Relaxed structures from a DFT study of the aqueous cleavage of the Ga-N bond of Ga(NH2)2(NH3)-NHGa(NH2)2(NH3) (a cluster model of GaN) by HF2⁻; 3 further explicit waters

They can include metastable forms and fragments. Learned potentials proposed many of the starting structures.

An intermediate (2 F, 2 Ga, 22 H, 7 N and 3 O atoms, charge -1, singlet), relaxed in B3LYP-D4 in a continuum of water:
36
pbc="F F F"
N -1.95 -0.805 -2.416
Ga -1.806 -0.065 -0.64
N -1.923 -1.43 0.711
N -2.992 1.366 -0.125
N 0.025 0.75 -0.565
Ga 1.105 0.502 1.075
N 0.06 -0.46 2.504
N 1.691 -1.436 0.302
N 2.925 1.054 1.199
F 0.429 2.216 1.802
F 2.043 -0.578 -2.358
O 3.572 1.385 -1.497
O -2.193 2.248 2.342
O 0.231 -2.414 -2.891
H -1.935 -0.079 -3.137
H -2.838 -1.297 -2.538
H -2.865 -1.495 1.103
H -1.7 -2.363 0.356
H -3.967 1.056 -0.12
H -2.957 2.149 -0.782
H 0.588 0.394 -1.351
H -0.08 1.755 -0.723
H 0.593 -1.191 2.982
H -0.316 0.172 3.215
H 1.96 -1.282 -0.686
H 2.49 -1.845 0.791
H 3.557 0.324 1.534
H 3.053 1.863 1.809
H 0.956 -1.759 -2.721
H -0.748 -0.913 1.987
H 3.013 0.655 -1.872
H 3.385 1.331 -0.515
H -1.217 2.266 2.207
H -2.535 1.931 1.445
H 0.947 -2.137 0.306
H -0.601 -1.868 -2.731

An intermediate (2 F, 2 Ga, 22 H, 7 N and 3 O atoms, charge -1, singlet), relaxed in B3LYP-D4 in a continuum of water:
36
pbc="F F F"
N -1.929 0.65 0.894
Ga -1.741 -0.988 -0.437
N -2.609 0.338 -1.945
N -0.796 -2.148 1.096
N 0.112 -0.275 -0.98
Ga 1.65 0.304 0.273
N 1.076 2.36 -0.022
N 2.09 -1.561 0.78
N 3.257 1.156 1.594
F 0.587 0.518 1.965
F -1.549 2.74 -0.974
O 2.924 0.565 -1.246
O -3.535 -1.562 0.166
O -1.687 -2.52 -1.698
H -2.767 0.636 1.474
H -1.088 0.652 1.494
H -2.333 0.091 -2.897
H -3.63 0.34 -1.921
H -1.079 -1.861 2.034
H -1.029 -3.138 1.004
H 0.546 -1.023 -1.525
H -0.018 0.478 -1.659
H -1.91 1.525 0.345
H 0.112 2.485 -0.392
H 2.68 -1.621 1.614
H -1.053 -2.347 -2.408
H 4.102 0.583 1.556
H 2.936 1.163 2.564
H 1.123 2.874 0.86
H 1.715 2.825 -0.67
H 3.495 -0.213 -1.291
H 3.536 2.111 1.359
H -2.277 1.302 -1.747
H -3.774 -2.351 -0.34
H 2.617 -2.041 0.045
H 0.245 -2.045 1.036

An intermediate (2 F, 2 Ga, 22 H, 7 N and 3 O atoms, charge -1, singlet), relaxed in B3LYP-D4 in a continuum of water:
36
pbc="F F F"
N -2.471 -1.193 -0.981
Ga -0.425 -1.174 -1.657
N 1.67 -1.023 -2.301
N -0.06 -2.864 -0.833
N -0.111 0.507 -0.655
Ga 0.868 0.477 1.19
N 1.606 2.443 0.818
N 0.011 -1.36 1.727
N -0.818 1.419 2.069
F -2.711 -0.65 1.725
F 1.757 0.556 2.937
O 2.444 -0.366 0.381
O -1.072 -0.973 -3.431
O -0.825 3.866 0.526
H -2.576 -1.007 0.042
H -2.921 -2.09 -1.179
H 1.861 -0.255 -2.948
H 2.195 -0.837 -1.428
H -3.018 -0.484 -1.474
H -0.86 -3.498 -0.807
H 0.715 -3.382 -1.247
H 0.441 1.127 -1.253
H 2.17 2.766 1.607
H -0.998 0.998 -0.533
H 0.125 -2.057 0.965
H -1.008 -1.24 1.87
H -0.666 1.581 3.066
H -1.646 0.805 1.969
H -0.994 2.338 1.619
H 0.806 3.106 0.694
H 2.043 -1.874 -2.727
H 0.423 -1.732 2.583
H 3.194 -0.26 0.98
H -0.341 -0.947 -4.064
H -1.006 4.787 0.762
H 2.199 2.491 -0.012

The products' complex (2 F, 2 Ga, 22 H, 7 N and 3 O atoms, charge -1, singlet), relaxed in B3LYP-D4 in a continuum of water:
36
pbc="F F F"
N 0.694 -1.73 -0.615
Ga -0.371 -2.335 1.025
N -1.127 -0.811 1.929
N -2.211 -2.177 -0.431
N -0.724 -4.213 1.094
Ga 0.891 2.241 -0.484
N 0.693 2.839 1.583
N -0.916 1.217 -0.226
N 1.083 1.347 -2.415
F -1.033 -0.522 -2.477
F 1.856 0.659 0.213
O 1.297 -2.477 2.093
O -0.133 3.772 -1.131
O 2.587 3.192 -0.656
H 1.327 -2.465 -0.937
H 1.266 -0.913 -0.334
H -0.734 -0.682 2.863
H -2.141 -0.864 2.045
H -1.981 -1.551 -1.218
H -2.474 -3.08 -0.83
H -3.045 -1.806 0.028
H -0.344 -4.665 1.927
H 1.004 2.086 2.201
H -1.71 -4.47 1.037
H -0.944 0.586 0.605
H -1.12 0.628 -1.05
H 1.037 2.048 -3.157
H 1.985 0.874 -2.505
H 0.34 0.645 -2.589
H -0.266 3.073 1.849
H 0.111 -1.419 -1.412
H 1.734 -1.616 2.145
H 1.271 3.657 1.79
H -1.682 1.886 -0.131
H 0.483 4.466 -1.404
H 3.297 2.577 -0.425

The reactants' complex (2 F, 2 Ga, 22 H, 7 N and 3 O atoms, charge -1, singlet), relaxed in B3LYP-D4 in a continuum of water:
36
pbc="F F F"
N 1.885 0.242 -2.252
Ga 1.401 1.017 -0.295
N -0.461 1.637 -1.079
N 0.777 1.739 1.63
N 0.655 -0.88 0.208
Ga -1.249 -1.35 0.479
N -1.502 -1.673 -1.663
N -1.056 -0.946 2.649
N -1.859 -3.126 0.834
F -1.922 1.701 2.416
F -0.59 0.244 -3.499
O 3.138 0.434 0.441
O -2.487 0.073 0.359
O 2.047 2.811 -0.813
H 2.532 0.874 -2.727
H 2.338 -0.673 -2.218
H -0.538 2.654 -1.071
H -0.568 1.306 -2.055
H 1.224 1.183 2.362
H 1.136 2.69 1.738
H 1.169 -1.121 1.059
H 1.024 -1.526 -0.493
H -1.164 -0.933 -2.312
H -2.497 -1.803 -1.858
H -1.692 -1.529 3.197
H -0.121 -1.085 3.036
H -1.534 -3.526 1.715
H -1.662 -3.81 0.103
H -0.238 1.768 1.849
H -1.26 1.245 -0.557
H 3.797 1.136 0.362
H 1.03 0.162 -2.838
H -2.381 0.683 1.127
H -1.043 -2.541 -1.949
H -1.329 0.042 2.8
H 3.003 2.882 -0.686

An intermediate (2 F, 2 Ga, 22 H, 7 N and 3 O atoms, charge -1, singlet), relaxed in B3LYP-D4 in a continuum of water:
36
pbc="F F F"
N -1.964 -0.928 -2.328
Ga -1.757 0.063 -0.707
N -1.954 -1.31 0.749
N -2.962 1.456 -0.198
N 0.074 0.753 -0.535
Ga 1.089 0.441 1.182
N 0.111 -0.533 2.523
N 1.763 -1.452 0.284
N 2.899 1.093 1.182
F 0.385 2.211 1.835
F 2.025 -0.517 -2.392
O 3.503 1.473 -1.49
O -2.218 2.213 2.354
O 0.294 -2.446 -2.835
H -2.039 -0.31 -3.14
H -2.83 -1.474 -2.316
H -2.895 -1.31 1.152
H -1.766 -2.261 0.42
H -3.938 1.163 -0.285
H -2.864 2.282 -0.794
H 0.656 0.391 -1.305
H 0.033 1.767 -0.661
H 0.625 -1.336 2.888
H -0.149 0.041 3.327
H 2.019 -1.266 -0.698
H 2.575 -1.853 0.757
H 3.572 0.398 1.513
H 3.01 1.911 1.783
H 0.989 -1.75 -2.7
H -1.256 -1.088 1.523
H 2.968 0.737 -1.883
H 3.314 1.39 -0.505
H -1.238 2.227 2.225
H -2.553 1.941 1.448
H 1.037 -2.171 0.278
H -0.557 -1.947 -2.65

An intermediate (2 F, 2 Ga, 22 H, 7 N and 3 O atoms, charge -1, singlet), relaxed in B3LYP-D4 in a continuum of water:
36
pbc="F F F"
N 1.927 -0.531 -1.951
Ga 1.476 1.053 -0.542
N -0.319 1.435 -1.644
N 0.795 2.578 0.844
N 0.532 -0.327 0.654
Ga -1.38 -0.229 1.136
N -1.909 -1.692 2.28
N -1.813 -1.518 -0.656
N -2.456 1.157 0.348
F -0.844 1.011 2.647
F 0.689 -2.852 -0.873
O 3.133 0.738 0.482
O -0.139 -3.705 1.511
O 2.284 2.404 -1.725
H 1.502 -1.434 -1.668
H 2.938 -0.67 -2
H -0.516 0.726 -2.354
H -1.152 1.483 -1.016
H 0.217 2.154 1.587
H 1.592 3.035 1.29
H 1.051 -0.297 1.533
H 0.713 -1.257 0.26
H -2.845 -2.042 2.063
H -1.929 -1.427 3.267
H -0.976 -2.09 -0.859
H -2.593 -2.158 -0.496
H -2.731 1.875 1.02
H -3.313 0.816 -0.09
H 0.241 3.315 0.403
H -0.234 2.325 -2.137
H 3.831 1.35 0.213
H 1.615 -0.319 -2.901
H -0.769 -2.985 1.819
H 0.183 -3.404 0.623
H -2.037 -0.99 -1.501
H 3.236 2.469 -1.567
